Relaxed structures from a DFT study of Mn on In's site at the P core of the Lomer edge dislocation in InP (F-43m)

They can include metastable forms and reference structures, such as a clean host or a free molecule. Learned potentials proposed many of the starting structures, and made any amorphous part.

The defect in the dipole's cell (In279MnP280, charge +2, net moment 2 μB), relaxed in r2SCAN:
560
Lattice="20.6708 -20.9767 -2.0937 20.6722 20.9767 2.0832 0 0 16.707" pbc="T T T"
In 20.692 -18.757 -0.007
P 22.851 -17.253 -0.006
P 18.711 -17.211 -0.004
In 21.247 -12.774 -0.008
In 25.39 -12.799 -0.007
In 17.195 -12.663 -0.008
In 13.095 -12.482 -0.02
P 23.335 -11.265 -0.008
P 27.546 -11.341 -0.008
P 19.262 -11.205 -0.007
P 11.022 -11.077 0.007
P 15.205 -11.134 -0.014
In 8.941 -6.939 -0.002
In 13.102 -6.939 -0.002
In 17.188 -6.839 -0.004
In 21.2 -6.742 -0.006
In 25.355 -6.733 -0.007
In 29.582 -6.645 -0.008
In 33.806 -6.645 -0.009
P 11.021 -5.562 -0.003
P 6.941 -5.431 -0.003
P 15.103 -5.431 -0.003
P 19.117 -5.228 -0.005
P 23.23 -5.223 -0.006
P 27.411 -5.172 -0.008
P 35.976 -5.173 -0.01
P 31.694 -5.057 -0.008
In 9.537 -1.356 -0.002
In 12.507 -1.355 -0.003
In 1.571 -0.761 -0.001
In 5.725 -0.828 -0.003
In 16.32 -0.827 -0.003
In 20.474 -0.762 -0.005
In 24.689 -0.731 -0.006
In 38.7 -0.731 -0.01
In 28.973 -0.648 -0.007
In 34.416 -0.648 -0.009
P 31.7 4.539 1.979
P 20.23 -20.204 2.082
In 23.12 -15.777 2.082
In 18.998 -15.747 2.084
P 25.281 -14.311 2.081
P 21.104 -14.248 2.082
P 17.113 -14.087 2.085
In 19.288 -9.758 2.082
In 23.358 -9.76 2.081
In 27.545 -9.788 2.08
In 11.022 -9.692 2.097
In 15.212 -9.728 2.074
P 8.914 -8.336 2.084
P 13.13 -8.336 2.084
P 17.252 -8.263 2.08
P 25.443 -8.253 2.08
P 21.303 -8.221 2.081
P 29.619 -8.2 2.08
In 11.021 -4.2 2.103
In 7.038 -4.017 2.08
In 15.005 -4.016 2.08
In 18.9 -3.765 2.083
In 23.016 -3.737 2.081
In 27.262 -3.66 2.081
In 36.126 -3.66 2.079
In 31.694 -3.508 2.08
P 9.101 -2.612 2.133
P 12.941 -2.611 2.133
P 5.259 -2.264 2.083
P 16.785 -2.264 2.083
P 20.874 -2.216 2.083
P 25.043 -2.204 2.081
P 38.344 -2.204 2.077
P 29.364 -2.116 2.081
P 34.024 -2.116 2.08
In 8.524 2.037 2.093
In 13.521 2.037 2.092
In 4.209 2.2 2.089
In 17.836 2.199 2.086
In 22.025 2.219 2.082
In 26.131 2.258 2.078
In 37.26 2.257 2.076
In 29.958 2.772 2.078
In 33.435 2.767 2.082
P 11.023 3.238 2.089
P 6.467 3.617 2.082
P 15.578 3.616 2.081
P 19.866 3.723 2.084
P 24.008 3.765 2.084
P 27.844 4.078 2.078
P 35.547 4.077 2.079
In 8.942 8.03 2.085
In 13.104 8.03 2.084
In 17.327 8.177 2.084
In 21.47 8.202 2.081
In 25.522 8.313 2.078
In 29.622 8.494 2.061
P 11.023 9.618 2.085
P 15.17 9.636 2.084
P 19.382 9.711 2.083
P 23.454 9.771 2.079
P 27.511 9.842 2.071
In 25.528 14.138 2.081
In 17.362 14.244 2.084
In 21.516 14.234 2.082
P 23.599 15.748 2.081
P 19.486 15.754 2.083
In 31.696 5.78 4.134
In 20.705 -18.76 4.171
P 22.862 -17.253 4.171
P 18.729 -17.212 4.172
In 21.259 -12.772 4.171
In 25.396 -12.798 4.169
In 17.208 -12.655 4.172
In 13.126 -12.464 4.17
P 23.343 -11.261 4.17
P 27.55 -11.339 4.169
P 19.276 -11.201 4.172
P 11.022 -11.1 4.175
P 15.227 -11.112 4.172
In 8.926 -6.952 4.177
In 13.117 -6.952 4.176
In 17.184 -6.84 4.169
In 21.199 -6.743 4.17
In 25.354 -6.733 4.169
In 29.581 -6.645 4.169
In 33.806 -6.645 4.168
P 11.022 -5.604 4.174
P 6.942 -5.425 4.174
P 15.102 -5.425 4.174
P 19.114 -5.23 4.17
P 23.23 -5.223 4.17
P 27.411 -5.173 4.169
P 35.977 -5.173 4.167
P 31.694 -5.058 4.168
In 9.656 -1.172 4.174
In 12.388 -1.172 4.174
In 1.564 -0.761 4.175
In 5.713 -0.83 4.173
In 16.332 -0.829 4.173
In 20.481 -0.761 4.171
In 24.69 -0.731 4.168
In 38.698 -0.731 4.165
In 28.97 -0.643 4.167
In 34.419 -0.645 4.166
P 7.928 0.637 4.174
P 14.117 0.637 4.173
P 3.75 0.751 4.175
P 18.294 0.751 4.172
P 22.486 0.772 4.171
P 26.703 0.831 4.169
P 36.685 0.831 4.166
P 30.581 1.38 4.17
P 32.808 1.378 4.173
In 11.023 4.844 4.173
In 6.66 5.114 4.174
In 15.386 5.113 4.173
In 19.597 5.2 4.172
In 23.72 5.229 4.172
In 27.708 5.506 4.169
In 35.682 5.506 4.169
P 8.918 6.461 4.174
P 13.127 6.461 4.173
P 17.435 6.665 4.172
P 21.613 6.728 4.171
P 25.604 6.889 4.17
P 29.606 7.125 4.164
P 33.784 7.126 4.166
In 11.023 11.183 4.173
In 15.172 11.188 4.172
In 19.359 11.216 4.171
In 23.429 11.218 4.168
In 27.504 11.248 4.158
P 17.273 12.723 4.171
P 25.464 12.714 4.165
P 13.098 12.777 4.173
P 21.413 12.755 4.169
In 19.701 17.24 4.171
In 23.816 17.211 4.169
P 21.842 18.761 4.17
In 11.022 -4.2 6.245
P 9.102 -2.612 6.215
P 12.943 -2.613 6.214
P 20.24 -20.207 6.259
In 23.123 -15.776 6.259
In 19.003 -15.746 6.259
P 25.281 -14.307 6.258
P 21.108 -14.246 6.259
P 17.117 -14.086 6.26
In 19.293 -9.755 6.26
In 23.362 -9.759 6.259
In 27.546 -9.787 6.258
In 11.022 -9.705 6.262
In 15.223 -9.718 6.264
P 8.915 -8.342 6.266
P 13.128 -8.342 6.266
P 17.261 -8.255 6.261
P 25.446 -8.251 6.258
P 21.309 -8.218 6.26
P 29.619 -8.199 6.258
In 7.037 -4.015 6.267
In 15.008 -4.015 6.267
In 18.899 -3.769 6.261
In 23.015 -3.737 6.258
In 27.261 -3.659 6.257
In 36.127 -3.66 6.255
In 31.694 -3.507 6.256
P 5.258 -2.263 6.264
P 16.787 -2.263 6.263
P 20.873 -2.218 6.259
P 25.042 -2.203 6.257
P 38.345 -2.204 6.254
P 29.363 -2.114 6.255
P 34.025 -2.115 6.255
In 8.526 2.036 6.255
In 13.518 2.036 6.254
In 4.216 2.198 6.26
In 17.829 2.198 6.258
In 22.011 2.216 6.259
In 26.106 2.25 6.259
In 37.282 2.25 6.255
In 29.919 2.756 6.26
In 33.47 2.756 6.261
P 11.022 3.237 6.258
P 6.471 3.617 6.267
P 15.573 3.616 6.265
P 19.854 3.724 6.261
P 23.987 3.764 6.26
P 27.812 4.07 6.257
P 35.576 4.07 6.256
P 31.694 4.469 6.252
In 8.944 8.031 6.262
In 13.102 8.03 6.262
In 17.32 8.179 6.26
In 21.458 8.204 6.259
In 25.509 8.321 6.258
In 29.591 8.512 6.251
P 11.023 9.62 6.262
P 15.166 9.638 6.261
P 19.373 9.715 6.26
P 23.44 9.776 6.258
P 27.49 9.864 6.255
In 25.532 14.137 6.254
In 17.363 14.243 6.26
In 21.518 14.234 6.258
P 23.602 15.747 6.256
P 19.487 15.754 6.259
In 20.704 -18.76 8.348
P 22.861 -17.253 8.347
P 18.729 -17.211 8.347
In 21.258 -12.771 8.348
In 25.396 -12.798 8.348
In 17.21 -12.658 8.35
P 23.343 -11.261 8.348
P 27.55 -11.339 8.346
P 19.276 -11.2 8.349
P 11.021 -11.101 8.349
In 8.938 -6.938 8.347
In 13.104 -6.938 8.347
In 21.2 -6.742 8.349
In 25.355 -6.732 8.347
In 29.582 -6.644 8.346
In 33.806 -6.644 8.345
P 11.021 -5.564 8.35
P 6.938 -5.431 8.349
P 23.23 -5.222 8.348
P 27.411 -5.171 8.346
P 35.976 -5.171 8.345
P 31.694 -5.056 8.345
In 12.507 -1.356 8.349
In 20.471 -0.764 8.348
In 24.684 -0.734 8.347
In 38.704 -0.734 8.343
In 28.968 -0.649 8.346
In 34.421 -0.649 8.345
P 18.279 0.753 8.349
P 22.476 0.769 8.348
P 26.698 0.827 8.347
P 36.69 0.828 8.344
P 30.578 1.372 8.345
P 32.81 1.372 8.346
In 15.386 5.121 8.35
In 19.593 5.2 8.349
In 23.713 5.23 8.347
In 27.698 5.501 8.345
In 35.69 5.502 8.345
In 31.694 5.817 8.345
P 17.435 6.67 8.349
P 21.608 6.73 8.348
P 25.599 6.89 8.346
P 29.591 7.13 8.345
P 33.797 7.13 8.345
In 15.17 11.189 8.35
In 19.354 11.217 8.349
In 23.422 11.221 8.346
In 27.493 11.258 8.348
P 17.271 12.725 8.35
P 25.455 12.722 8.345
P 21.407 12.758 8.348
In 19.702 17.239 8.348
In 23.818 17.208 8.347
P 21.844 18.759 8.346
In 13.124 -12.466 8.356
P 15.228 -11.117 8.352
In 17.187 -6.843 8.354
P 15.105 -5.43 8.35
P 19.116 -5.23 8.351
In 9.537 -1.356 8.35
In 1.574 -0.764 8.352
In 5.726 -0.829 8.351
In 16.318 -0.828 8.35
P 7.995 0.62 8.351
P 14.05 0.62 8.35
P 3.765 0.753 8.352
In 11.022 4.838 8.351
In 6.659 5.121 8.351
P 8.92 6.461 8.351
P 13.125 6.461 8.35
In 11.023 11.183 8.351
P 13.097 12.778 8.35
P 20.229 -20.203 10.437
In 23.119 -15.777 10.435
In 18.997 -15.747 10.436
P 25.281 -14.312 10.435
P 21.103 -14.248 10.436
P 17.112 -14.087 10.438
In 19.287 -9.758 10.44
In 23.358 -9.759 10.437
In 27.545 -9.788 10.435
In 11.021 -9.692 10.427
In 15.211 -9.729 10.445
P 8.913 -8.336 10.432
P 13.129 -8.336 10.432
P 17.251 -8.263 10.444
P 25.443 -8.252 10.436
P 21.303 -8.22 10.438
P 29.618 -8.199 10.434
In 7.038 -4.017 10.433
In 15.004 -4.016 10.434
In 18.899 -3.765 10.437
In 23.015 -3.736 10.437
In 27.261 -3.659 10.435
In 36.127 -3.659 10.434
In 31.694 -3.506 10.434
P 5.259 -2.263 10.438
P 16.784 -2.263 10.437
P 20.874 -2.216 10.438
P 25.042 -2.203 10.437
P 38.345 -2.203 10.433
P 29.363 -2.114 10.436
P 34.025 -2.114 10.435
In 8.527 2.036 10.447
In 13.518 2.036 10.446
In 4.216 2.198 10.443
In 17.829 2.198 10.441
In 22.011 2.216 10.436
In 26.106 2.25 10.435
In 37.282 2.251 10.432
In 29.919 2.756 10.429
In 33.469 2.756 10.43
P 11.022 3.237 10.443
P 6.472 3.616 10.436
P 15.573 3.616 10.434
P 19.854 3.723 10.436
P 23.987 3.765 10.435
P 27.812 4.07 10.434
P 35.576 4.07 10.434
P 31.694 4.47 10.438
In 8.944 8.031 10.439
In 13.102 8.03 10.439
In 17.32 8.179 10.439
In 21.458 8.205 10.437
In 25.506 8.318 10.435
In 29.591 8.512 10.438
P 11.023 9.62 10.439
P 15.166 9.638 10.438
P 19.373 9.715 10.438
P 23.44 9.777 10.435
P 27.487 9.86 10.435
In 25.528 14.135 10.438
In 17.362 14.244 10.438
In 21.516 14.234 10.437
P 23.599 15.747 10.437
P 19.486 15.755 10.437
In 11.021 -4.2 10.455
P 9.101 -2.612 10.486
P 12.94 -2.611 10.486
In 20.691 -18.757 12.526
P 22.851 -17.253 12.524
P 18.709 -17.212 12.524
In 21.246 -12.775 12.526
In 25.389 -12.799 12.524
In 17.191 -12.661 12.529
In 13.091 -12.483 12.546
P 23.334 -11.265 12.524
P 27.546 -11.341 12.523
P 19.261 -11.206 12.528
P 11.02 -11.076 12.517
P 15.2 -11.131 12.537
In 8.928 -6.953 12.527
In 13.114 -6.952 12.526
In 17.184 -6.835 12.527
In 21.198 -6.741 12.525
In 25.353 -6.732 12.524
In 29.581 -6.645 12.523
In 33.806 -6.645 12.522
P 11.021 -5.601 12.527
P 6.944 -5.425 12.527
P 15.099 -5.424 12.527
P 19.115 -5.227 12.526
P 23.229 -5.222 12.525
P 27.41 -5.173 12.523
P 35.977 -5.173 12.521
P 31.694 -5.058 12.522
In 9.656 -1.173 12.527
In 12.388 -1.172 12.527
In 1.563 -0.759 12.53
In 5.713 -0.83 12.528
In 16.331 -0.83 12.528
In 20.481 -0.76 12.526
In 24.69 -0.73 12.526
In 38.698 -0.73 12.522
In 28.97 -0.644 12.524
In 34.418 -0.643 12.523
P 7.928 0.637 12.528
P 14.117 0.637 12.527
P 3.75 0.751 12.529
P 18.294 0.751 12.526
P 22.486 0.773 12.525
P 26.703 0.831 12.525
P 36.685 0.832 12.522
P 30.58 1.379 12.518
P 32.808 1.38 12.519
In 11.022 4.844 12.528
In 6.659 5.114 12.528
In 15.386 5.113 12.527
In 19.596 5.2 12.525
In 23.719 5.229 12.523
In 27.706 5.506 12.522
In 35.681 5.506 12.521
P 8.918 6.461 12.528
P 13.127 6.461 12.527
P 17.435 6.665 12.526
P 21.613 6.728 12.524
P 25.603 6.889 12.524
P 29.604 7.126 12.526
P 33.782 7.125 12.527
In 11.023 11.183 12.528
In 15.172 11.188 12.527
In 19.358 11.216 12.527
In 23.428 11.219 12.526
In 27.502 11.249 12.528
P 17.273 12.724 12.527
P 25.463 12.715 12.528
P 13.098 12.777 12.527
P 21.412 12.756 12.526
In 19.701 17.241 12.526
In 23.816 17.212 12.524
P 21.842 18.761 12.525
In 31.692 5.78 12.557
P 20.234 -20.206 14.613
In 23.095 -15.775 14.612
In 18.944 -15.744 14.613
P 21.066 -14.253 14.613
P 25.262 -14.31 14.612
P 17.035 -14.094 14.614
In 19.288 -9.757 14.613
In 23.358 -9.76 14.612
In 27.544 -9.788 14.611
In 11.022 -9.698 14.616
In 15.217 -9.72 14.617
P 8.915 -8.337 14.62
P 13.128 -8.336 14.619
P 17.255 -8.258 14.614
P 25.443 -8.253 14.612
P 21.304 -8.22 14.613
P 29.618 -8.2 14.611
In 11.022 -4.2 14.599
In 7.039 -4.016 14.621
In 15.005 -4.016 14.621
In 18.899 -3.765 14.615
In 23.015 -3.736 14.613
In 27.262 -3.66 14.611
In 36.126 -3.66 14.609
In 31.694 -3.507 14.61
P 9.103 -2.611 14.569
P 12.942 -2.611 14.569
P 5.26 -2.263 14.618
P 16.785 -2.263 14.618
P 20.874 -2.216 14.614
P 25.043 -2.204 14.613
P 38.344 -2.204 14.609
P 29.364 -2.116 14.61
P 34.024 -2.116 14.609
In 8.524 2.037 14.609
In 13.521 2.037 14.609
In 4.209 2.2 14.615
In 17.836 2.199 14.612
In 22.024 2.219 14.614
In 26.129 2.257 14.615
In 37.259 2.257 14.612
In 29.955 2.768 14.609
In 33.432 2.771 14.611
P 11.022 3.238 14.612
P 6.467 3.617 14.62
P 15.578 3.616 14.619
P 19.865 3.724 14.614
P 24.006 3.764 14.612
P 27.842 4.077 14.612
P 35.546 4.078 14.612
In 8.942 8.03 14.617
In 13.103 8.03 14.616
In 17.326 8.177 14.615
In 21.469 8.201 14.615
In 25.523 8.316 14.615
In 29.618 8.498 14.627
P 11.022 9.619 14.616
P 15.17 9.636 14.615
P 19.381 9.711 14.615
P 23.453 9.771 14.615
P 27.51 9.849 14.62
In 25.531 14.142 14.612
In 17.363 14.244 14.615
In 21.518 14.235 14.613
P 23.6 15.75 14.613
P 19.487 15.755 14.614
P 31.692 4.539 14.712
P 7.994 0.62 16.704
P 14.051 0.619 16.704
P 3.763 0.753 16.705
P 18.282 0.753 16.703
P 22.482 0.77 16.702
P 26.705 0.827 16.7
P 36.684 0.828 16.697
P 30.581 1.371 16.698
P 32.809 1.371 16.699
In 11.022 4.838 16.704
In 6.648 5.122 16.705
In 15.397 5.121 16.703
In 19.622 5.201 16.702
In 23.773 5.232 16.701
In 27.818 5.518 16.698
In 35.571 5.516 16.699
Mn 31.693 5.738 16.699
P 8.915 6.46 16.704
P 13.13 6.459 16.704
P 17.454 6.666 16.703
P 21.651 6.723 16.702
P 25.682 6.882 16.699
P 29.799 7.084 16.696
P 33.589 7.08 16.701
In 11.023 11.183 16.704
In 15.172 11.188 16.703
In 19.358 11.215 16.702
In 23.427 11.22 16.7
In 27.498 11.257 16.702
P 17.273 12.723 16.703
P 25.46 12.719 16.699
P 13.098 12.777 16.704
P 21.411 12.756 16.701
In 19.701 17.24 16.702
In 23.817 17.212 16.701
P 21.842 18.761 16.701
